[vdW-DF2] AgCd2AlS4 [I-42m], tin incorporated on the aluminum sublattice, 1 out of 4 (remark: doubtful: it includes the strain energy of another functional's geometry): substitution energy = 3.06 eV
[r²SCAN] Au5AgGa2 [I4/mcm], copper incorporated on the silver sublattice, 1 out of 4: substitution energy = 0.07 eV
[GGA-PBEsol] FePt2Ni [P4/mmm], manganese incorporated on the iron sublattice, 1 out of 8: substitution energy = -0.38 eV
[PET-OMAD-S (machine-learned potential)] IrSn [P-3m1], Sb substituting for Ir, 1 in 18: substitution energy = 1.25 eV
[PET-OMat-S (machine-learned potential)] Zr3IrN [Cmcm], hafnium incorporated on the zirconium sublattice (15-fold site), 1 out of 18: substitution energy = -0.08 eV
[SevenNet-l3i5 (machine-learned potential)] La2YLuO6 [P2_1/c], titanium incorporated on the lutetium sublattice, 1 out of 4: substitution energy = 2.05 eV
[GGA-PBEsol] Sr3MnN3 [Cmcm], zinc incorporated on the manganese sublattice, 1 out of 4: substitution energy = 1.56 eV
[r²SCAN] alpha-PbO2, zinc incorporated on the lead sublattice, 1 out of 8: substitution energy = 2.65 eV
[r²SCAN] 4Hb-TaSe2 [P6_3/mmc], bismuth incorporated on the tantalum sublattice (site 1 of 2), 1 out of 16 (remark: doubtful: it includes the strain energy of another functional's geometry): substitution energy = 3.31 eV
[HSE] Sb2Se2Te [R-3m], arsenic incorporated on the antimony sublattice, 1 out of 14 (remark: doubtful: it includes the strain energy of another functional's geometry): substitution energy = 0.35 eV
[r²SCAN] GaAl4As3Sb2 [I-4m2], tin incorporated on the aluminum sublattice (site 1 of 2), 1 out of 20 (remark: doubtful): substitution energy = 1.57 eV
[GGA-PBEsol] Cs2RbTiF6 [I4/m], sulfur incorporated on the fluorine sublattice (6-fold site), 1 out of 18: substitution energy = 2.42 eV
[r²SCAN] Cu2ZnSiS4 [Pc], Sb substituting for Si, 1 in 4: substitution energy = 2.66 eV
[SevenNet-l3i5+D3(BJ) (machine-learned potential)] In3Ga3Al2P8 [P222], Zn substituting for Al, 1 in 4: substitution energy = 0.90 eV
[HSE] Na2SrO2 [P-3m1], Ba substituting for Sr, 1 in 6: substitution energy = 0.46 eV
[PET-OMAD-S (machine-learned potential)] Zr2WGe2 [P4/mbm], niobium incorporated on the zirconium sublattice, 1 out of 12: substitution energy = 0.93 eV